transition-state theory on HSE06-D3(BJ)//r2SCAN+rVV10 with a ωB97M-V cluster correction run on α-quartz SiO2(0001) with 9.7 geminal silanols per nm², etch step (*O)2SiF(OH) + HF(g) + NH3(g) → (*O)2SiF2 + H2O(g) + NH3(g) (HF replacing OH, with NH3 as the proton's relay), 1.44 nm² cell (remark: r2SCAN+rVV10 missed its lab check on barriers; a higher saddle may lie on the way; a proton is already shared or passed in the adsorbed state; the products lie above the transition state; the saddle covers only a later part of the step; the saddle may be that of another motion) finished: common logarithm of the rate coefficient in s⁻¹ for crossing the barrier from the adsorbed state at 25 °C = 2.7, common logarithm of the rate coefficient in s⁻¹ for crossing the barrier from the adsorbed state at 250 °C = 7.7, common logarithm of the rate coefficient in s⁻¹ for crossing the barrier from the adsorbed state at 600 °C = 10.5